Calculated properties

compound & space group & case & functional & remark & result \\
\hline
orthorhombic AlInO2Cl2 & Pmm2 & - & HSE06+D3(BJ) & doubtful: the cell and its end members may not have kept one structure & energy of mixing from InOCl and AlOCl in the Pmmn structure 92.58 meV/atom \\
tetragonal Au2HgSiTe4 & I-42m & - & DFT (PBEsol) & - & bulk modulus 55 GPa \\
rhombohedral titanium hafnium carbide (TiHfC2) & R-3m & same cell size and shape as TiVC2 & MACE-MPA-0 (machine-learned potential) & without LO-TO splitting & top optical phonon 851 cm⁻¹ \\
Fe2Si & P-3m1 & -0.5% biaxial strain in the (0001) plane & HISS & - & net moment 1.68 μB per atom \\
monoclinic BaHfSb2O8 & C2/m & - & HSE06 hybrid DFT & - & calculated band gap 4.35 eV \\
monoclinic In3AlN2P2 & Cm & - & HSE06 hybrid DFT & - & calculated band gap 0.32 eV \\
orthorhombic lead germanide (PbGe7) & Pmm2 & - & PET-OMat-S (machine-learned potential) & - & shear modulus (Hill average) 31.53 GPa; Young's modulus (Hill average) 78.05 GPa; Poisson's ratio (Hill average) 0.238; longitudinal speed of sound in a polycrystal 4.017 km/s; transverse speed of sound in a polycrystal 2.356 km/s; elastic Debye temperature 262.0 K \\
tetragonal rhenium aluminum silicide (ReAlSi) & I4mm & - & SCAN & - & calculated band gap 0.58 eV \\